First-principles data

According to TASK, an O vacancy close to the o-HfO2(100)/a-SiO2 heterointerface (interface 2, 3.0 Å deep in orthorhombic HfO2, Hf coordination 4) (remark: one site in one model; a metastable level in HSE06; the defect moves or rebonds away from this site; a nearby site is lower; a lower state of another sort isn't counted; the same calculation in HSE06 missed its lab check) has a transition level above valence band of orthorhombic HfO2 (+2/+1) of 3.91 eV.